First-principles data

compound, case, functional, remark, result
H adatom on clean ZrN(100), coverage of 0.73 nm⁻², rev-vdW-DF2, the same calculation in r2SCAN+rVV10 missed its lab check, "E_slab+ads − E_slab − E_ads,free -2.56 eV; E_ads (vs. ½ H₂) -0.13 eV"
Si₂Cl₆ on the bare (110) surface of rutile SnO₂, "intact molecule, surface coverage 0.78 nm^-2", RPBE-D3//r2SCAN+rVV10, "not checked against measurements; depends on the slab's thickness; at best metastable, as a reacted form is lower in r2SCAN+rVV10", "E_slab+ads − E_slab − E_ads,free -0.68 eV"
acetylacetone (enol) adsorbed on amorphous HfO2 with 6.7 F per nm², "intact molecule, surface coverage 0.84 nm^-2", HSE06-D3//r2SCAN+rVV10, "not checked against measurements; one small patch, and a learned potential made the glass; the surface is metastable, as it has a lower form", "E_slab+ads − E_slab − E_ads,free -1.72 eV"
"atomic H adsorbed on bare cubic TaN(100), distorted", coverage of 0.65 nm⁻², vdW-DF2, "the same calculation in r2SCAN+rVV10 missed its lab check; distant slab atoms move, so it may depend on the cell's size; the thin slab distorts; the surface is metastable, as it has a lower form", "E_slab+ads − E_slab − E_ads,free -2.95 eV; E_ads (vs. ½ H₂) -0.50 eV"
AlMe3 adsorbed on amorphous SiO2 with 4.1 OH per nm², "coverage 0.69 per nm², intact", ωB97M-V//r2SCAN+rVV10, "the same calculation in r2SCAN+rVV10 missed its lab check; one small patch, and a learned potential made the glass; counts from the monomer, though the vapour can be largely dimers; the surface is metastable, as it has a lower form; at best metastable, as a reacted form is lower in r2SCAN+rVV10", "E_slab+ads − E_slab − E_ads,free -1.09 eV"
SiF₄ on the 2×1 reconstructed Si(100) surface terminated by one F per dimer atom, "intact molecule, surface coverage 0.85 nm^-2", ωB97M-V//r2SCAN+rVV10, not checked against measurements, "E_slab+ads − E_slab − E_ads,free -0.40 eV"
CO adsorbed on the Si-terminated (101̄1) surface of hexagonal MoSi₂, -, r2SCAN+rVV10//rev-vdW-DF2, the same calculation in rev-vdW-DF2 missed its lab check, "chemisorption or physisorption energy (negative if bound) -1.45 eV; energy of formation from CH₄(g), H₂O(g) and H₂(g) 1.62 eV"
"butanal adsorbed on hydroxylated monoclinic ZrO2(-111), with 4.5 bridging OH per nm²", "intact molecule, surface coverage 0.75 nm^-2", rev-vdW-DF2//r2SCAN+rVV10, not checked against measurements; a bond of the surface opens, "E_slab+ads − E_slab − E_ads,free -1.20 eV"
trimethylindium on a clean copper (111) surface, "intact molecule, surface coverage 1.14 nm^-2", r2SCAN+rVV10, "this method missed its lab check; at best metastable, as a reacted form is lower in r2SCAN+rVV10", "E_slab+ads − E_slab − E_ads,free -1.14 eV"
NH3 adsorbed on Ru(0001) precovered with 2.9 tmm per nm², "1.02 nm² cell, tmm: trimethylenemethane", rev-vdW-DF2, this method missed its lab check on clean surfaces, chemisorption or physisorption energy (negative if bound) -0.28 eV; ΔE_ads relative to the clean surface (positive = weaker adsorption) 0.91 eV
CH₃CH₂I adsorbate on Ir(111), -, optB88-vdW//rev-vdW-DF2, the same calculation in rev-vdW-DF2 missed its lab check, "chemisorption or physisorption energy (negative if bound) -1.13 eV; energy of formation from CH₄(g), HI(g) and H₂(g) 0.07 eV"
Zr(NMe2)4 adsorbed on amorphous Al2O3 with 7.2 F per nm², "intact molecule, surface coverage 0.45 nm^-2", HSE06-D3//r2SCAN+rVV10, "not checked against measurements; one small patch, and a learned potential made the glass; the surface is metastable, as it has a lower form; a bond of the surface opens", "E_slab+ads − E_slab − E_ads,free -3.06 eV"